First-principles data

crystal; space group; case; theory; remark; result
TiAl; P4/mmm; L10 structure, in biaxial tension in (001), equal strains in the plane, free along its normal; RPBE; "not checked against measurements; in r2SCAN an instability sets in before the peak"; "ideal biaxial strength (first peak of the true stress) 8.47 GPa; engineering biaxial strain at the peak stress 9 %"
Co; P6_3/mmc; in biaxial tension in (0001), equal strains in the plane, free along its normal; r2SCAN; "not checked against measurements; this functional wrongly puts hcp cobalt above fcc, which may make its peak early"; "ideal biaxial strength (first peak of the true stress) 21.9 GPa; engineering biaxial strain at the peak stress 11.1 %"
CdTe; F-43m; in biaxial tension in (100), equal strains in the plane, free along its normal; r2SCAN; "not checked against measurements; in r2SCAN an instability sets in before the peak; the crystal gives way abruptly"; "ideal biaxial strength (first peak of the true stress) 7.76 GPa; engineering biaxial strain at the peak stress 26 %"
AlAs; F-43m; in biaxial tension in (110), equal strains in the plane, free along its normal; r2SCAN; not checked against measurements; "ideal biaxial strength (first peak of the true stress) 14.2 GPa; engineering biaxial strain at the peak stress 18 %; ratio of the ideal strength to the biaxial modulus 0.088"
BAs; F-43m; in biaxial tension in (100), equal strains in the plane, free along its normal; r2SCAN; not checked against measurements; "ideal biaxial strength (first peak of the true stress) 30.1 GPa; engineering biaxial strain at the peak stress 24 %; ratio of the ideal strength to the biaxial modulus 0.093"